Pd8GaTe2 (001) (P-1, #2), 12.7 Å film
functional: EV93
density of electronic states g(E) within roughly 0.2 eV on either side of the Fermi level: 0.457 states/eV per atom